Relaxed structures from a DFT study of the ligand transfer F* + CCl4 → Cl* + CFCl3, which hands Cl to a top Al atom (originally bonded to 4 F and 2 O) on amorphous AlOF

They can include metastable forms and reference structures, such as a clean host or a free molecule. Learned potentials proposed many of the starting structures, and made any amorphous part.

A slab (Al36CCl4F36O36), relaxed in r2SCAN+rVV10 with the first 50 atoms held:
113
Lattice="11.8 0 0 0 11.8 0 0 0 27.5" pbc="T T F"
F 10.697 7.894 6
F 9.956 0.698 6.312
F 0.081 10.541 6.388
F 7.578 2.884 6.626
F 10.168 3.12 6.922
Al 11.182 9.065 7.038
F 0.736 4.896 7.112
F 4.406 11.67 7.09
F 0.494 1.266 7.216
F 5.581 4.692 7.21
Al 8.903 1.732 7.39
Al 10.992 11.716 7.613
F 3.149 5.864 7.743
O 7.801 0.434 7.751
O 10.007 10.14 7.834
Al 11.315 3.894 7.93
F 7.989 8.231 7.868
F 2.638 10.022 7.952
Al 6.657 3.512 8.078
O 0.449 8.503 8.326
O 5.63 2.116 8.474
Al 1.987 4.706 8.517
Al 3.735 11.307 8.586
O 10.121 1.186 8.706
Al 4.669 5.369 8.722
Al 6.506 0.613 8.793
F 8.25 3.054 8.789
O 0.904 3.211 8.783
F 10.396 4.955 8.819
Al 1.187 1.349 8.881
O 0.516 11.398 8.9
O 2.969 1.115 9.017
O 3.532 3.892 8.958
O 5.281 7.063 9.12
Al 8.951 9.459 9.069
Al 6.886 7.761 9.151
Al 1.305 9.852 9.228
F 1.041 6.029 9.378
O 5.343 11.234 9.398
Al 4.187 2.355 9.492
O 6.14 4.533 9.494
Al 11.675 7.544 9.806
O 9.956 8.141 9.762
O 7.263 9.385 9.835
O 7.86 6.577 10.014
F 2.766 10.49 10.148
Al 9.255 0.782 10.188
F 3.42 5.972 10.242
F 9.342 10.8 10.253
O 7.462 0.971 10.381
F 0.799 1.441 10.61
O 0.748 8.887 10.707
Al 5.93 10.291 10.816
Al 6.998 5.26 10.901
Al 4.442 7.223 10.899
O 4.897 8.908 11.012
O 4.962 2.039 11.078
Al 9.28 7.046 11.058
O 11.004 6.379 11.157
Al 6.715 2.132 11.524
F 2.424 3.429 11.543
O 10.039 1.217 11.623
F 11.79 3.494 11.742
O 7.496 3.695 11.713
O 5.595 6.08 11.695
O 4.721 11.154 12.003
F 2.661 1.083 12.163
Al 1.139 2.146 12.159
O 3.205 7.797 12.211
Al 11.636 5.175 12.252
O 8.267 5.946 12.297
Al 3.751 9.603 12.287
O 9.199 8.204 12.431
Al 0.652 9.355 12.388
F 6.967 9.917 12.39
Al 4.531 1.048 12.612
O 2.114 10.249 12.846
Al 10.596 0.24 12.891
O 10.981 10.237 12.877
O 1.418 5.404 12.962
O 6.376 1.273 13.061
O 0.451 0.829 13.201
Al 2.836 4.134 13.156
F 10.279 4.702 13.227
Al 8.34 4.408 13.264
F 0.7 7.868 13.255
Al 9.294 9.734 13.337
F 4.1 2.87 13.365
Al 5.459 5.995 13.45
Al 2.39 6.848 13.466
O 3.783 5.541 13.614
O 8.994 11.517 13.648
F 1.622 2.966 13.748
Al 8.197 7.258 13.661
F 6.564 4.72 13.911
O 6.382 7.444 13.872
F 4.698 9.355 13.863
Al 1.908 11.713 13.854
F 8.597 2.909 14.008
Al 6.467 9.255 14.026
F 3.602 0.446 14.155
Al 7.503 0.568 14.236
O 8.204 8.935 14.499
F 8.656 5.924 14.687
F 6.508 10.905 14.686
F 2.515 7.454 15.008
F 1.386 11.284 15.359
F 7.609 1.185 15.762
Cl 2.941 3.97 16.378
Cl 5.702 3.081 16.548
Cl 5.113 5.925 16.518
C 4.562 4.305 17.063
Cl 4.428 4.334 18.82

A slab (Al36CCl4F36O36), relaxed in r2SCAN+rVV10 with the first 50 atoms held:
113
Lattice="11.8 0 0 0 11.8 0 0 0 27.5" pbc="T T F"
F 10.697 7.894 6
F 9.956 0.698 6.312
F 0.081 10.541 6.388
F 7.578 2.884 6.626
F 10.168 3.12 6.922
Al 11.182 9.065 7.038
F 0.736 4.896 7.112
F 4.406 11.67 7.09
F 0.494 1.266 7.216
F 5.581 4.692 7.21
Al 8.903 1.732 7.39
Al 10.992 11.716 7.613
F 3.149 5.864 7.743
O 7.801 0.434 7.751
O 10.007 10.14 7.834
Al 11.315 3.894 7.93
F 7.989 8.231 7.868
F 2.638 10.022 7.952
Al 6.657 3.512 8.078
O 0.449 8.503 8.326
O 5.63 2.116 8.474
Al 1.987 4.706 8.517
Al 3.735 11.307 8.586
O 10.121 1.186 8.706
Al 4.669 5.369 8.722
Al 6.506 0.613 8.793
F 8.25 3.054 8.789
O 0.904 3.211 8.783
F 10.396 4.955 8.819
Al 1.187 1.349 8.881
O 0.516 11.398 8.9
O 2.969 1.115 9.017
O 3.532 3.892 8.958
O 5.281 7.063 9.12
Al 8.951 9.459 9.069
Al 6.886 7.761 9.151
Al 1.305 9.852 9.228
F 1.041 6.029 9.378
O 5.343 11.234 9.398
Al 4.187 2.355 9.492
O 6.14 4.533 9.494
Al 11.675 7.544 9.806
O 9.956 8.141 9.762
O 7.263 9.385 9.835
O 7.86 6.577 10.014
F 2.766 10.49 10.148
Al 9.255 0.782 10.188
F 3.42 5.972 10.242
F 9.342 10.8 10.253
O 7.462 0.971 10.381
F 0.804 1.444 10.611
O 0.75 8.884 10.707
Al 5.931 10.292 10.818
Al 6.998 5.258 10.898
Al 4.438 7.228 10.889
O 4.893 8.911 11.005
O 4.961 2.041 11.084
Al 9.281 7.047 11.059
O 11.008 6.382 11.159
Al 6.713 2.127 11.531
O 10.042 1.218 11.622
F 2.442 3.441 11.561
F 0.005 3.502 11.739
O 7.483 3.697 11.725
O 5.586 6.076 11.681
O 4.723 11.153 12.005
F 2.668 1.084 12.157
Al 1.149 2.148 12.16
O 3.216 7.788 12.215
Al 11.65 5.18 12.254
O 8.25 5.95 12.299
Al 3.753 9.601 12.286
O 9.2 8.201 12.433
Al 0.65 9.352 12.387
F 6.962 9.907 12.392
Al 4.529 1.047 12.616
O 2.115 10.243 12.832
Al 10.595 0.24 12.891
O 10.981 10.235 12.876
O 1.434 5.416 12.966
O 6.375 1.27 13.068
O 0.455 0.822 13.2
Al 2.832 4.14 13.192
F 10.27 4.712 13.198
Al 8.334 4.414 13.266
F 0.706 7.869 13.263
Al 9.293 9.734 13.337
F 4.094 2.872 13.395
Al 5.462 6.001 13.423
Al 2.398 6.86 13.483
O 8.99 11.513 13.639
F 1.613 2.959 13.738
O 3.798 5.544 13.676
Al 8.196 7.26 13.664
Al 1.901 11.698 13.849
F 6.553 4.737 13.944
O 6.379 7.439 13.88
F 4.697 9.353 13.861
F 8.607 2.927 14.018
Al 6.464 9.252 14.034
F 3.586 0.438 14.159
Al 7.504 0.565 14.25
O 8.203 8.933 14.5
F 8.672 5.924 14.685
F 6.505 10.901 14.691
F 2.55 7.514 15.003
F 1.375 11.198 15.338
F 7.655 1.172 15.767
Cl 11.378 4.211 16.057
Cl 2.457 4.501 16.282
Cl 1.202 1.913 16.72
C 1.013 3.65 16.933
Cl 0.862 4.046 18.644

A slab (Al36CCl4F36O36), relaxed in r2SCAN+rVV10 with the first 50 atoms held:
113
Lattice="11.8 0 0 0 11.8 0 0 0 27.5" pbc="T T F"
F 10.697 7.894 6
F 9.956 0.698 6.312
F 0.081 10.541 6.388
F 7.578 2.884 6.626
F 10.168 3.12 6.922
Al 11.182 9.065 7.038
F 0.736 4.896 7.112
F 4.406 11.67 7.09
F 0.494 1.266 7.216
F 5.581 4.692 7.21
Al 8.903 1.732 7.39
Al 10.992 11.716 7.613
F 3.149 5.864 7.743
O 7.801 0.434 7.751
O 10.007 10.14 7.834
Al 11.315 3.894 7.93
F 7.989 8.231 7.868
F 2.638 10.022 7.952
Al 6.657 3.512 8.078
O 0.449 8.503 8.326
O 5.63 2.116 8.474
Al 1.987 4.706 8.517
Al 3.735 11.307 8.586
O 10.121 1.186 8.706
Al 4.669 5.369 8.722
Al 6.506 0.613 8.793
F 8.25 3.054 8.789
O 0.904 3.211 8.783
F 10.396 4.955 8.819
Al 1.187 1.349 8.881
O 0.516 11.398 8.9
O 2.969 1.115 9.017
O 3.532 3.892 8.958
O 5.281 7.063 9.12
Al 8.951 9.459 9.069
Al 6.886 7.761 9.151
Al 1.305 9.852 9.228
F 1.041 6.029 9.378
O 5.343 11.234 9.398
Al 4.187 2.355 9.492
O 6.14 4.533 9.494
Al 11.675 7.544 9.806
O 9.956 8.141 9.762
O 7.263 9.385 9.835
O 7.86 6.577 10.014
F 2.766 10.49 10.148
Al 9.255 0.782 10.188
F 3.42 5.972 10.242
F 9.342 10.8 10.253
O 7.462 0.971 10.381
F 0.804 1.441 10.613
O 0.753 8.884 10.707
Al 5.931 10.291 10.817
Al 6.999 5.258 10.9
Al 4.441 7.226 10.892
O 4.89 8.91 11.005
O 4.964 2.036 11.078
Al 9.28 7.046 11.059
O 11.004 6.379 11.155
Al 6.716 2.129 11.529
F 2.437 3.422 11.524
O 10.046 1.214 11.62
F 0.002 3.494 11.748
O 7.483 3.699 11.722
O 5.582 6.069 11.686
O 4.724 11.151 12.004
F 2.666 1.082 12.164
Al 1.147 2.145 12.164
O 3.227 7.787 12.23
Al 11.643 5.177 12.25
O 8.252 5.948 12.297
Al 3.757 9.602 12.292
O 9.203 8.199 12.436
Al 0.655 9.354 12.388
F 6.959 9.901 12.393
Al 4.536 1.044 12.612
O 2.119 10.245 12.844
Al 10.599 0.238 12.891
O 1.446 5.411 12.916
O 10.987 10.234 12.879
O 6.377 1.268 13.064
Al 2.849 4.143 13.124
O 0.455 0.831 13.206
F 10.275 4.707 13.209
Al 8.338 4.414 13.273
F 0.709 7.863 13.251
Al 9.299 9.73 13.344
F 4.109 2.881 13.359
Al 5.457 5.994 13.431
Al 2.392 6.847 13.474
O 8.995 11.51 13.638
F 1.646 2.983 13.744
O 3.79 5.531 13.682
Al 8.194 7.256 13.663
F 6.547 4.727 13.942
O 6.375 7.436 13.88
F 4.698 9.357 13.871
Al 1.909 11.708 13.856
F 8.595 2.892 13.974
Al 6.467 9.252 14.037
F 3.602 0.446 14.154
Al 7.512 0.569 14.244
O 8.203 8.928 14.501
F 8.651 5.907 14.676
F 6.514 10.905 14.69
F 2.477 7.437 15.027
F 1.385 11.262 15.355
F 7.683 1.179 15.76
Cl 0.291 5.866 16.268
Cl 10.241 3.617 16.406
C 10.992 4.93 17.317
Cl 9.736 6.013 17.94
Cl 0.123 4.265 18.667

A slab (Al36ClF35O36), relaxed in r2SCAN+rVV10 with the first 50 atoms held:
108
Lattice="11.8 0 0 0 11.8 0 0 0 27.5" pbc="T T F"
F 10.697 7.894 6
F 9.956 0.698 6.312
F 0.081 10.541 6.388
F 7.578 2.884 6.626
F 10.168 3.12 6.922
Al 11.182 9.065 7.038
F 0.736 4.896 7.112
F 4.406 11.67 7.09
F 0.494 1.266 7.216
F 5.581 4.692 7.21
Al 8.903 1.732 7.39
Al 10.992 11.716 7.613
F 3.149 5.864 7.743
O 7.801 0.434 7.751
O 10.007 10.14 7.834
Al 11.315 3.894 7.93
F 7.989 8.231 7.868
F 2.638 10.022 7.952
Al 6.657 3.512 8.078
O 0.449 8.503 8.326
O 5.63 2.116 8.474
Al 1.987 4.706 8.517
Al 3.735 11.307 8.586
O 10.121 1.186 8.706
Al 4.669 5.369 8.722
Al 6.506 0.613 8.793
F 8.25 3.054 8.789
O 0.904 3.211 8.783
F 10.396 4.955 8.819
Al 1.187 1.349 8.881
O 0.516 11.398 8.9
O 2.969 1.115 9.017
O 3.532 3.892 8.958
O 5.281 7.063 9.12
Al 8.951 9.459 9.069
Al 6.886 7.761 9.151
Al 1.305 9.852 9.228
F 1.041 6.029 9.378
O 5.343 11.234 9.398
Al 4.187 2.355 9.492
O 6.14 4.533 9.494
Al 11.675 7.544 9.806
O 9.956 8.141 9.762
O 7.263 9.385 9.835
O 7.86 6.577 10.014
F 2.766 10.49 10.148
Al 9.255 0.782 10.188
F 3.42 5.972 10.242
F 9.342 10.8 10.253
O 7.462 0.971 10.381
F 0.817 1.428 10.611
O 0.749 8.886 10.707
Al 5.929 10.295 10.818
Al 6.988 5.268 10.893
Al 4.435 7.233 10.894
O 4.888 8.915 11.004
O 4.961 2.045 11.072
Al 9.277 7.06 11.072
O 10.998 6.384 11.164
Al 6.706 2.131 11.513
F 2.471 3.445 11.519
O 10.061 1.238 11.603
F 0.059 3.5 11.681
O 7.49 3.702 11.685
O 5.588 6.084 11.687
O 4.716 11.16 11.998
F 2.684 1.1 12.14
Al 1.177 2.149 12.15
Al 11.647 5.159 12.223
O 3.214 7.796 12.22
Al 3.746 9.613 12.284
O 8.268 5.954 12.366
O 9.179 8.241 12.418
Al 0.642 9.366 12.385
F 6.956 9.939 12.373
Al 4.534 1.052 12.612
O 2.108 10.255 12.84
Al 10.607 0.27 12.883
O 1.432 5.417 12.935
O 10.978 10.262 12.862
O 6.364 1.295 13.053
Al 2.862 4.159 13.12
F 10.254 4.561 13.097
O 0.468 0.849 13.203
Al 8.339 4.333 13.217
F 0.701 7.879 13.254
Al 9.279 9.784 13.316
F 4.114 2.894 13.366
Al 5.472 6.017 13.436
Al 2.384 6.864 13.478
O 9 11.565 13.627
F 1.653 2.995 13.729
O 3.798 5.55 13.672
Al 8.202 7.317 13.683
F 8.543 2.78 13.909
F 6.557 4.724 13.918
O 6.377 7.473 13.876
F 4.687 9.379 13.864
Al 1.897 11.705 13.869
Al 6.456 9.306 14.03
F 3.582 0.458 14.151
Al 7.528 0.651 14.241
O 8.187 9.006 14.48
F 6.502 10.966 14.653
F 2.5 7.467 15.019
Cl 8.92 5.908 15.203
F 1.364 11.257 15.361
F 7.634 1.202 15.785
